Computed values

We ran r²SCAN on interstitial O near the interface of Si2N2O on Si(001) (0.6 Å into the Si from interface 2, bonded to 2 Si at charge 0, bonded to 2 Si at charge -2) (remark: one site in one model; one charge is only metastable; its rebonding leaves an atom further out short of a bond; the defect moves or rebonds away from this site; the same calculation in HSE06 missed its lab check) and found that its E(0/-2) − E$_V$, with E$_V$ of Si is 1.70 eV and its E(-1/-2) − E$_V$, with E$_V$ of Si is -0.37 eV.

When a V_Si defect near SiO$_2$-covered Si(001) (model 3) (3.4 Å into the Si from interface 1, at a site bonded to 4 Si) is calculated with TASK (remark: one site in one model; a nearby site is lower; a lower state of another sort isn't counted; includes a wider rearrangement of the stack; the same calculation in HSE06 missed its lab check), the E(0/-1) − E$_V$, with E$_V$ of Si is 0.70 eV.